formula	symmetry	system	functional	remark	result
H segregated to the Σ17 (530)[001] symmetrical tilt grain boundary in body-centered cubic Mo	-	solute in interstitial positions, 3.46 per nm² of boundary area	r2SCAN meta-GGA	the solute changed the boundary's structure	minimum H-Mo distance 1.96 Å; net atomic charge of the H solute from Bader analysis -0.48 e; Δδ<sub>n</sub> (normal expansion, relative to clean GB) 0.06 Å
cubic Mo<sub>3</sub>Al	Pm-3n	H<sub>i</sub>, lowest-energy site, H coordinated by 3 Mo and 1 Al	r2SCAN meta-GGA	-	minimum H-Mo distance 1.82 Å; minimum H-Al distance 1.97 Å; distance between the H atom and the closest Mo site of the perfect lattice 1.77 Å